Within PET-OMAD-S (machine-learned potential), the (101̄0) facet of hexagonal yttrium lithium silicide (YLiSi) [P6̄2m, #189] (thickness t = 18.0 Å) is found to have a surface energy of 1.38 J/m2.
Within MS2, the (110) surface of TaNbWC3 [I4mm] (6.6 Å film) (remark: doubtful: it includes the strain energy of another functional's geometry) is found to have a surface energy of 1.56 J/m2.
Within SevenNet-0 (machine-learned potential), rhombohedral Fe-Co compound Fe₃Co₂ [R3̄m, #166] is found to have a formation energy of -0.06 eV/atom.
The (010) facet of orthorhombic tungsten titanium oxide (WTiO₄) [Cmmm, #65] (thickness t = 13.7 Å) was studied in PBEsol, where its calculated band gap equals 0.00 eV.